amorphous HfO2 with 6.7 OH/nm², (cyclopentadienyl)tris(dimethylamido)hafnium adsorbed on a full inhibitor layer of 1,2,4-triazole (bound by triazole + OH* → C2H2N3* + H2O; 4.2 per nm²), less one molecule per cell,, A = 1.19 nm² per cell / transition-state theory on r2SCAN+rVV10 (remark: not checked against measurements; one patch of a glass that a learned potential made; with estimated vibrations) / Arrhenius activation energy of molecular desorption at 250 °C: 0.89 eV / log10 of the frequency factor for molecular desorption in s⁻¹ at 250 °C: 19.1 / common logarithm of k_des in s⁻¹ for the molecularly adsorbed species leaving intact at 150 °C: 8.5 / common logarithm of k_des in s⁻¹ for the molecularly adsorbed species leaving intact at 250 °C: 10.5 / common logarithm of k_des in s⁻¹ for the molecularly adsorbed species leaving intact at 350 °C: 11.9